At the PET-OMat-S (machine-learned potential) level, ZrSn (Cmcm) (remark: without LO-TO splitting) shows a top zone-centre optical mode of 208 1/cm.